DFT results

NiPt$_2$B$_3$ (space group C2/m, #12)
functional: PET-OMat-S (machine-learned potential)
G$_{VRH}$: 56.69 GPa
isotropic Young's modulus in the Voigt–Reuss–Hill (VRH) scheme: 154.1 GPa
highest zone-center phonon frequency of the computed cell: 717.0 cm^-1
energy of mixing ΔE$_{mix}$ (reference states: PtB and NiB, both in space group R$\bar{3}$m): 12.92 meV/atom
Poisson's ratio (Voigt–Reuss–Hill average): 0.359
v$_L$ (polycrystal): 4.587 km s⁻¹

Na$_4$Br$_3$Cl (space group Amm2, #38)
functional: PBEsol
static dielectric constant κ: 3.8

Pt$_3$CuAl$_2$ (space group P3m1, #156)
functional: HSE06
D(E) averaged from about 0.2 eV below to about 0.2 eV above E$_F$: 0.346 states/eV per atom

GaAl$_4$N$_2$P$_3$ (space group I$\bar{4}$m2, #119)
functional: LC-ωPBE
volume: 15.4 Å3/atom

CsRbTeSe (space group P3m1, #156)
functional: HSE06
volume: 47.1 Å3/atom

Y$_6$WO$_{12}$ (space group R$\bar{3}$, #148), (11$\bar{2}$0)-plane biaxial strain: +3%
functional: SG4
computed bandgap energy: 3.23 eV

Li$_2$AlBSe$_4$ (space group I$\bar{4}$, #82)
functional: r²SCAN
length of lattice vector a: 5.781 Å
lattice constant c: 9.846 Å
density: 3.710 g/cm³
avg. NN distance r$_{NN}$: 2.240 Å

HfV$_2$C$_2$ (space group Immm, #71)
functional: PBEsol+DMFT
largest persistent d-electron local moment in the paramagnet: 0.110 μB
maximum equal-time d-shell moment: 1.746 μB
quasiparticle mass enhancement factor m*/m$_b$: 1.155

In3GaAl3P7 (space group R3m)
functional: PET-MAD-S 1.6 (machine-learned potential)
min. optical phonon freq. at Γ (imag. as negative): 36.16 cm^-1
isotropic average of the lattice thermal conductivity tensor at 300 K: 26.31 W/m-K
κ$_{lat}$ ⊥ c at 300 K: 31.18 W/m-K
phonon thermal conductivity along the c-axis at 300 K: 16.55 W/m-K
direction-averaged lattice contribution to the thermal conductivity at 300 K with every element isotopically pure: 26.53 W/m-K

Si$_2$SeS$_3$ (space group C2, #5)
functional: PET-OMAD-S+D3(BJ) (machine-learned potential)
isotropic average of the lattice thermal conductivity tensor at 300 K: 6.761 W/m-K
direction-averaged lattice contribution to the thermal conductivity at 300 K with every element isotopically pure: 6.921 W/m-K

AcAgOSe (space group P4/nmm, #129), (110)-plane biaxial strain: +1%
functional: r²SCAN
min. optical phonon freq. at Γ (imag. as negative): 38.03 cm^-1
mean high-frequency relative permittivity: 6.317
long-wavelength index of refraction (isotropic average): 2.514

CdMgZnSSe$_2$ (space group Cc, #9)
functional: PET-MAD-S 1.6+D3(BJ) (machine-learned potential)
volume: 24.2 Å3/atom

Sn$_3$Pb$_3$S$_2$Se$_4$ (space group C2, #5), (010)-plane biaxial strain: -0.5%
functional: r²SCAN
remark: doubtful: the gap is so narrow that the bands may be crossed or inverted
computed minimum vertical band gap: 0.080 eV

ZnNbF$_6$ (space group P312, #149)
functional: PET-OMAD-S (machine-learned potential)
volume: 13.0 Å3/atom

vanadium monophosphide (space group Cmcm, #63)
functional: r²SCAN
remark: without LO-TO splitting
highest optical phonon frequency at Γ: 468 cm^-1

barium zinc oxide (space group Cmcm, #63), (010)-plane biaxial strain: +3%
functional: r²SCAN
E(ε) − E(0): 13.98 meV/atom
mean in-plane normal stress in the tension-positive convention: 4.832 GPa